Ti₃CuAl₂ (P2/m) by PET-OMat-S (machine-learned potential) → heat of formation -0.29 eV atom⁻¹
CaPtGeSi₂ (I4mm) by HSE03 → D(E) averaged from about 0.2 eV below to about 0.2 eV above EF 0.246 states/eV per atom
CsRbTl₂Hg₂S₄ (P2), (001) in-plane biaxial strain of +1% by HSE06 → calculated band gap 2.25 eV
Ca2BiBr (R-3m), +2% uniaxial strain along [0001], other dimensions held by PBEsol (remark: without LO-TO splitting) → maximum zone-center phonon frequency (no LO-TO splitting) 194 cm^-1